DFT results

According to r2SCAN+rVV10, Si<sub>3</sub>N<sub>4</sub>(0001) (P6<sub>3</sub>/m)/NiBr<sub>2</sub>(0001) (R-3m) has a work of separation of 0.31 J m-2, a minimum interfacial distance of 3.27 Å and an interface dipole potential of 0.54 eV.

According to r2SCAN+rVV10 with HSE06 band edges, a Co(0001)/Ga<sub>2</sub>O<sub>3</sub>(0001) (corundum structure) stack has an electron Schottky barrier of 2.12 eV.

At the r2SCAN+rVV10 level, a Re(0001)/SnO<sub>2</sub>(110) (rutile type) stack shows a vertical distance across the interface of 1.80 Å.

According to DFT-HSE06, As substituting for P at the Au(001)/InP(001) interface (1.43×10¹⁴/cm²) (remark: an idealized interface; the same calculation in r2SCAN failed its lab check on Si and Ge) has a Φ<sub>Bn</sub> of 0.46 eV and a Φ<sub>Bp</sub> of 0.89 eV.